Crystal, Space group, System, Theory, Remark, Result
V_O with 2 added H near the a-SiO₂/a-InGaZnO₄ interface, -, "z = 1.3 Å into amorphous InGaZnO₄, with z = 0 at interface 1", HISS, one site in one model; a lower structure may be missing; the passivant doesn't stay bonded at the defect; includes a wider rearrangement of the stack; an unsure charge correction; not checked against measurements, "energy required to remove 2 H as free atoms, with EF at the VBM of amorphous InGaZnO₄ 11.71 eV; binding energy of 2 H relative to free atoms (positive = bound), with the Fermi level at midgap of amorphous InGaZnO₄ 8.16 eV"
the aqueous cleavage of the Ti-O bond of Ti(OH)3-OSi(OH)3 (a cluster model of a silicate of Ti) by HF2⁻, -, "3 further explicit waters, etchant at 1 mol/L, a path on which the metal first binds the new group", r²SCAN-D4/SMD//B3LYP-D4, "this method missed its lab check; includes the metal's uptake of water; the metal may hold too few waters; forms with a further bridge, which can be much lower, were left out", "ΔG(separated reactants → reactant complex) at 25 °C -22.1 kJ mol⁻¹; G_rel of the 1st TS (forming Ti–F bond, 25 °C, zero at separated reactants) -4.6 kJ mol⁻¹; Gibbs free energy of the first intermediate (bond intact, new non-water ligand on the metal) relative to the separated reactants at 25 °C -39.8 kJ mol⁻¹; G(TS2) − ΣG(isolated reactants) for the Ti–F bond-forming step at 25 °C -27.9 kJ mol⁻¹; ΔG(separated reactants → Int2) at 25 °C, with the bond still intact and a new ligand other than water on the metal -70.7 kJ mol⁻¹; Gibbs free energy of TS3 (2 H transfers) relative to the separated reactants at 25 °C -28.4 kJ mol⁻¹"
the reaction SiH2OC(CF3)(CHC(CF3)(O))* → SiHOC(CF3)(CHC(CF3)(O))* + H* on Ir(111), -, -, r²SCAN+rVV10//rev-vdW-DF2, not checked against measurements; a pose with a barely broken bond is lower, ΔE_rxn (species adsorbed separately) -1.15 eV
Mo in place of one Al atom in the top plane of the Al/Co-terminated CoAl(110) surface, -, -, rev-vdW-DF2, -, Mo height above the topmost atoms of the clean surface -0.07 Å; off-site displacement of Mo 0.07 Å; closest molybdenum–cobalt contact distance 2.43 Å; closest molybdenum–aluminum contact distance 2.86 Å; Bader charge of the molybdenum atom 0.35 e; maximal displacement magnitude among host atoms 0.09 Å
solute Ti atom at the (111) pure twist boundary (Σ7 CSL) in fcc Cu, -, 1.16 nm² per solute atom, GGA-PBEsol, only its sign in r2SCAN was checked against measurements, "Rice-Wang change in work of separation per solute atom, solute at its most stable site on either fracture surface (negative if embrittling) 0.04 eV"
amorphous oxide with a metal composition of In:Ga:Zn = 2:1:1, -, "O atom (bonded to 3 In; 3.53 Å from the defect) at an O vacancy holding two H (charge 0; as two H on metals; the missing O was bonded to 3 In and 1 Zn; nearest metals In at 2.0 Å, In at 2.2 Å, In at 2.3 Å, Zn at 3.1 Å and Ga at 3.6 Å)", r²SCAN, not checked against measurements; a learned potential made the glass; with the core hole its sign may differ, "initial-state contribution to the O 1s binding energy shift from the average over O atoms in the defect-free film -0.22 eV; ΔEB(O 1s, initial state) with respect to the same site in the defect-free cell 0.11 eV"
bare Cu(111) surface relative to amorphous SiO₂ with 4.1 OH nm⁻², -, "initial uptake of (cyclopentadienyl)trimethoxohafnium after the inhibitor bis(dimethylamino)dimethylsilane (100 Pa; a full layer wherever it stays), gas-phase precursor at a pressure of 10 Pa", transition-state theory on rev-vdW-DF2//r²SCAN+rVV10 (no better than guessing on published processes), "this method missed its lab check on sticking probabilities; first steps on ideal surfaces, not a film's selectivity; one patch of a glass that a learned potential made; the limits are for a further step that takes 1 s or no time; the slab has a lower form; this approach missed its lab check on selectivity; uptake on SiO2 is rough", "lower bound on the uptake rate on Cu(111) relative to that on SiO₂ at 150 °C, as log10 4.8; lower bound on the uptake rate on Cu(111) relative to that on SiO₂ at 250 °C, as log10 2.2; log10(uptake rate on Cu(111) / uptake rate on SiO₂) at 150 °C, upper limit 6.0; log10(uptake rate on Cu(111) / uptake rate on SiO₂) at 250 °C, upper limit 5.3"
"InGaZnO₄ (amorphous, low density, 4.75 g/cm³)", -, "Ga atom (neighbours O at 1.81, 1.83 and 1.94 Å; H at 1.58 Å; nearest metal Zn at 3.06 Å; 1.58 Å from the defect) at an O vacancy holding one H (charge -1; as H on metal; the missing O was bonded to 1 In, 1 Ga and 1 Zn; nearest metals Zn at 1.6 Å, Ga at 2.0 Å, In at 2.5 Å, Ga at 3.2 Å and Zn at 3.7 Å)", r²SCAN, "not checked against measurements; a learned potential made the glass; metals trap two of the electrons, and in HSE06 such forms are almost never as stable as charge +1; without the cell's charged background, about 0.2 eV higher per unit of positive charge; with the core hole its sign may differ", "initial-state contribution to the Ga 1s binding energy shift from the average over Ga atoms in the defect-free film 0.24 eV; ΔEB(Ga 1s, initial state) with respect to the same site in the defect-free cell -0.02 eV"
amorphous oxide with a metal composition of In:Ga:Zn = 4:2:3, -, "O atom (bonded to 2 In and 2 Ga; 2.94 Å from the defect) at an O vacancy holding two H (charge 0; as two H on metals; the missing O was bonded to 3 In and 1 Zn; nearest metals Zn at 2.1 Å, In at 2.2 Å, In at 2.3 Å, In at 2.5 Å and Zn at 3.1 Å)", r²SCAN, such values missed their lab check; a learned potential made the glass, ¹⁷O quadrupole coupling constant (C_Q) 3.76 MHz; quadrupolar asymmetry 0.40
wurtzite Al0.75Sc0.25N with Ga on 16.7% of the cation sites, -, "(0001) film at +2% biaxial strain, one quasi-random Al28Sc12Ga8N48 cell, uniform polarization reversal through the layered hexagonal structure", LDA, not checked against measurements, "switching barrier Eb 169.7 meV per formula unit; relative energy of the reversed state (initial state = 0, dopants not redistributed) 4.1 meV per formula unit"
amorphous Na2Si2O5, -, "reaction Si-O + H2O → Si-OH + H-O of one molecule with one Si-O bond, at one 1.56 Å bond picked as typical, with the attacked Si bonded to 4 O, and the leaving O to 1 Si and 3 Na at angles of 112°, 113° and 144° to the bond", rev-vdW-DF2 on r²SCAN+rVV10 geometries, not checked against measurements; a learned potential made the glass; other bonds change too; the search is unsure in glasses with a metal; includes a lasting rearrangement of the glass, pre-reactive complex energy relative to the separated reactants (free molecule and empty glass) -0.39 eV
intermediate in the aqueous oxidation of the Si-C bond of Si(OSiH3)3-CH3 (a cluster model of a low-k organosilicate) by H2O2 with F⁻, -, "3 further explicit waters, etchant at 1 mol/L, its parts already together, multistep oxidation; at this point: adduct", B3LYP-D4/C-PCM, -, Si–C(leaving group) distance 1.868 Å
gas-phase dissociation BMe2(O2CH) → BMe2 + O2CH, -, -, r²SCAN-D4//ωB97X-D3(BJ), not checked against measurements, dissociation energy at 0 K 5.24 eV
the aqueous cleavage of the Si-O bond of Si(OSiH3)(CH3)2-OSiH3 (a cluster model of a low-k organosilicate) by H3PO4, -, "3 further explicit waters, etchant at 1 mol/L, direct path with no adduct", LC-ωPBE-D3(BJ)/SMD//B3LYP-D4, this method missed its lab check, "ΔG(separated reactants → reactant complex) at 25 °C 29.5 kJ mol⁻¹; ΔG‡ relative to separated reactants (Si-O forming, Si-O breaking, 4 H transfers, 25 °C) 91.7 kJ mol⁻¹; Gibbs free energy of the product complex relative to the separated reactants at 25 °C 17.8 kJ mol⁻¹"
GaN, "P6₃mc, No. 186", "WZ, (101̄0)[1̄21̄0] shear loading, other σij = 0", GGA-PBEsol, not checked against measurements, engineering shear strain at peak shear stress 28 %
"Si0.5Ge0.5(100)-(2×1), with one H on each dimer atom", -, "etch step (*Ge)Ge(OH)3 + H2O(g) + H2O(g) → *GeH + Ge(OH)4(g) + H2O(g) (H2O breaking the last Ge-Ge back bond, with a second H2O as the proton's relay; once the site has reacted with 2 H2O), 1.22 nm² cell", rev-vdW-DF2//r²SCAN+rVV10, not checked against measurements; one random arrangement of the alloy, "joint adsorption energy of both molecules prior to reaction, with negative values for bound states -0.97 eV; overall reaction energy, separated reactants to separated products 0.33 eV; energy of the adsorbed product state with respect to the separated reactants -0.50 eV; desorption energy of the two gaseous products together 0.83 eV"